Simulation summary

We ran transition-state theory on ωB97M-V//r2SCAN+rVV10 on the reaction O-SiHCl2* + O3 → O-SiCl2(OOOH)* (oxidant's insertion; following O-H* + SiHCl3 → O-SiHCl2* + HCl; the grafted Si is bonded to one O of the surface) on α-cristobalite SiO2(101) surface with a single-silanol density of 4.9 nm⁻² (1.63 nm² supercell) (remark: not checked against measurements; one determinant describes ozone poorly) and found that its log10 of the number of barrier crossings per second per free site from the gas at 1 Torr, 100 °C is -5.2, its log10 of the number of barrier crossings per second per free site from the gas at 1 Torr, 200 °C is -3.6, its log10 of the number of barrier crossings per second per free site from the gas at 1 Torr, 300 °C is -2.6, its log10 of the number of barrier crossings per second per free site from the gas at 1 Torr, 400 °C is -1.8, its base-10 logarithm of the rate constant (s⁻¹) at 100 °C, with the adsorbed state as the initial state is 1.9 and its base-10 logarithm of the rate constant (s⁻¹) at 200 °C, with the adsorbed state as the initial state is 4.0.
We ran transition-state theory on r2SCAN+rVV10 on the reaction SiCl4(g) → SiCl3* + Cl* (dissociative adsorption; the two halves go to neighbouring atoms of two dimers in one row) at whichever two nearby dimer atoms give the lowest path (bare Ge and bare Ge) on 2×1 reconstruction of the clean Ge(001) surface (2.56 nm² supercell) (remark: this method missed its lab check on barriers; a lower path may exist) and found that its log10 of the number of barrier crossings per second per free site from the gas at 1 Torr, 300 °C is 1.1, its log10 of the number of barrier crossings per second per free site from the gas at 1 Torr, 400 °C is 1.2, its log10 of the number of barrier crossings per second per free site from the gas at 1 Torr, 500 °C is 1.3, its base-10 logarithm of the rate constant (s⁻¹) at 300 °C, with the adsorbed state as the initial state is 8.5, its base-10 logarithm of the rate constant (s⁻¹) at 400 °C, with the adsorbed state as the initial state is 9.0 and its base-10 logarithm of the rate constant (s⁻¹) at 500 °C, with the adsorbed state as the initial state is 9.4.